compound  symmetry  system  method  result
ordered SrZr0.5Ti0.5O3  P4/mmm  -  PBE0  calculated electronic band gap 4.67 eV
Mn3Fe8Co  R32  under uniaxial strain of -2.25% in the [1-100] direction  PBEsol  lattice parameter c 23.25 Å; theoretical density 9.468 g/cm³; average nearest-neighbour interatomic distance 2.378 Å; minimum first-shell distance around Co 2.382 Å; distance from Co to its farthest first-shell neighbor 2.435 Å; strain averaged over the two transverse directions 0.557 %